Computed values

formula & symmetry & theory & calculated direct gap Eg,dir [eV] \\
\hline
KLiHgTe2 & I-4m2 & TASK & 1.515 \\